Calculated properties

harmonic transition-state theory on optB88-vdW//rev-vdW-DF2 predicts that conversion of the ring species cyclo[C(CHCH3)CCHCHCH]* to cyclo[C(CHCH2)CCHCHCH]* with release of H* onto Ru(10-15) (remark: the same calculation in rev-vdW-DF2 missed its lab check on barriers) has a log10 of the forward rate constant in s⁻¹ (200 °C) of 8.7, a log10 of the forward rate constant in s⁻¹ (300 °C) of 9.4, a log10 of the forward rate constant in s⁻¹ (400 °C) of 9.9 and a log10 of the backward rate constant in s⁻¹ (300 °C, per site at unit coverages) of 3.9.
harmonic transition-state theory on r²SCAN+rVV10//rev-vdW-DF2 gives the reaction MoO2(acac)2* → MoO2(acac)* + acac* on Mo(110) precovered with 9.1 H per nm² (1.75 nm² cell, acac: acetylacetonate) (remark: the same calculation in rev-vdW-DF2 missed its lab check on clean surfaces' barriers; the barrier may be too high, as the path starts above the reactants' lowest state; the path may rise further; only an estimate, as no saddle converged; may be too fast, as any rise to the separated fragments isn't counted) a log10 of the forward rate constant in s⁻¹ (200 °C) of -1.5, a log10 of the forward rate constant in s⁻¹ (300 °C) of 1.1, a log10 of the forward rate constant in s⁻¹ (400 °C) of 2.9 and a log10 of the reaction probability per collision from the gas (300 °C, if the layer doesn't block it) of 0.0.